Calculated properties

Task: estimate the SCAN+rVV10 result for orthorhombic ZrVAs (Fmmm).
Answer: D(E) averaged from about 0.4 eV below to about 0.4 eV above EF 0.534 states/eV per atom

Q: What does r2SCAN+SOC give for triclinic WCu (P-1)?
A: The D(E) averaged from about 0.4 eV below to about 0.4 eV above EF is 0.603 states/eV per atom.

Q: What does HSE06 give for InAl2GaP2Bi2 (Amm2)?
A: The D(E) averaged from about 0.4 eV below to about 0.4 eV above EF is 0.045 states/eV per atom, the GH is 31.98 GPa, the E_VRH is 81.06 GPa, the highest Γ-point phonon frequency of the simulation cell is 375.0 cm⁻¹, the mixing energy relative to InGa₃P₂Bi₂ and InAl₃P₂Bi₂ in the Amm2 structure is 1.195 meV atom⁻¹ and the Voigt-Reuss-Hill Poisson ratio ν_VRH is 0.267.

Task: estimate the PBEsol result for tetragonal TaNb₂C₂ (P4/mbm).
Answer: D(E) averaged from about 0.4 eV below to about 0.4 eV above EF 0.433 states/eV per atom, GH 150.1 GPa, E_VRH 383.1 GPa, C11 486.7 GPa, C12 200.2 GPa and C13 188.7 GPa

Task: estimate the r2SCAN+D3(BJ) result for HfTe (P4/nmm).
Answer: D(E) averaged from about 0.4 eV below to about 0.4 eV above EF 0.592 states/eV per atom

Task: estimate the vdW-DF-cx result for orthorhombic Zr₆Mn₂FeRh₃ (Cmmm).
Answer: D(E) averaged from about 0.4 eV below to about 0.4 eV above EF 0.682 states/eV per atom

Task: estimate the r2SCAN result for Ca2Co4Si2GeSb (Amm2).
Answer: D(E) averaged from about 0.4 eV below to about 0.4 eV above EF 0.521 states/eV per atom, highest Γ-point phonon frequency of the simulation cell 396.6 cm⁻¹ and mixing energy relative to CaCo₂SiGe and CaCo₂SiSb in the I4mm structure 10.31 meV atom⁻¹

Q: What does mBEEF give for orthorhombic ZrAgGa (Amm2)?
A: The D(E) averaged from about 0.4 eV below to about 0.4 eV above EF is 0.585 states/eV per atom.

Task: estimate the r2SCAN result for tetragonal MgTi₂CSn (P4/mmm).
Answer: D(E) averaged from about 0.4 eV below to about 0.4 eV above EF 0.682 states/eV per atom and highest Γ-point phonon frequency of the simulation cell 633.7 cm⁻¹

Task: estimate the HSE06 result for AlB2-type MgB2 (P6/mmm).
Answer: D(E) averaged from about 0.4 eV below to about 0.4 eV above EF 0.190 states/eV per atom

Task: estimate the r2SCAN result for tetragonal La₂ScInN (P4/mmm).
Answer: D(E) averaged from about 0.4 eV below to about 0.4 eV above EF 0.738 states/eV per atom and highest Γ-point phonon frequency of the simulation cell 379.6 cm⁻¹

Q: What does r2SCAN give for tetragonal Ba₂SnBi (P4/mmm)?
A: The D(E) averaged from about 0.4 eV below to about 0.4 eV above EF is 0.494 states/eV per atom and the highest Γ-point phonon frequency of the simulation cell is 118.9 cm⁻¹.

Task: estimate the HISS result for orthorhombic Ba₄ZnCd₃Sn₄ (Imm2).
Answer: D(E) averaged from about 0.4 eV below to about 0.4 eV above EF 0.200 states/eV per atom

Q: What does HSE06 give for BaAg2GeSi (Fmm2)?
A: The D(E) averaged from about 0.4 eV below to about 0.4 eV above EF is 0.318 states/eV per atom.

Task: estimate the BLYP result for WGe5C6 (C222).
Answer: D(E) averaged from about 0.4 eV below to about 0.4 eV above EF 0.301 states/eV per atom

Q: What does optPBE-vdW give for trigonal InGa₅P₃Bi₃ (P3m1)?
A: The D(E) averaged from about 0.4 eV below to about 0.4 eV above EF is 0.220 states/eV per atom.

Task: estimate the PBEsol result for orthorhombic PtSi (Pnma).
Answer: D(E) averaged from about 0.4 eV below to about 0.4 eV above EF 0.239 states/eV per atom

Task: estimate the vdW-DF2 result for Fe2SiGe (P4/mmm).
Answer: D(E) averaged from about 0.4 eV below to about 0.4 eV above EF 0.554 states/eV per atom, highest Γ-point phonon frequency of the simulation cell 297.7 cm⁻¹ and mixing energy relative to FeSi and FeGe in the Pm-3m structure 47.81 meV atom⁻¹

Task: estimate the LDA result for orthorhombic BaTaO₃ (Cmmm) (in the SrTaO₃ lattice).
Answer: D(E) averaged from about 0.4 eV below to about 0.4 eV above EF 0.202 states/eV per atom

Q: What does PBEsol give for cubic La₄O (Pm-3m)?
A: The D(E) averaged from about 0.4 eV below to about 0.4 eV above EF is 1.082 states/eV per atom, the GH is 31.20 GPa, the E_VRH is 78.38 GPa, the C11 is 85.91 GPa, the C12 is 37.37 GPa and the C44 is 36.91 GPa.

Q: What does HSE06 give for Ti3VRh2Pt2 (Fmmm) (remark: not the ground state; doubtful)?
A: The D(E) averaged from about 0.4 eV below to about 0.4 eV above EF is 0.677 states/eV per atom, the highest Γ-point phonon frequency of the simulation cell is 325.6 cm⁻¹ and the mixing energy relative to V₂RhPt and Ti₂RhPt in the P4/mmm structure is 13.68 meV atom⁻¹.

Task: estimate the r2SCAN+D3(BJ)-ATM result for rhombohedral In₅B₂PSb₆ (R3m).
Answer: D(E) averaged from about 0.4 eV below to about 0.4 eV above EF 0.075 states/eV per atom

Q: What does r2SCAN+rVV10 give for tetragonal VMn₂Al (I4/mmm) (remark: doubtful)?
A: The D(E) averaged from about 0.4 eV below to about 0.4 eV above EF is 0.433 states/eV per atom, the near-EF spin polarization is 16.62 % and the largest local spin magnetic moment μ_spin is 3.350 μB.
When VMn2Al (L21, Fm-3m) is measured, the ordered moment is 1.5 μB (for Mn, 298 K, neutron powder diffraction).

Task: estimate the PBEsol+SOC result for Fe8Ga2AlZn (P-1).
Answer: D(E) averaged from about 0.4 eV below to about 0.4 eV above EF 0.533 states/eV per atom, largest local spin magnetic moment μ_spin 2.309 μB and max. abs. orbital moment on a single atom 0.053 μB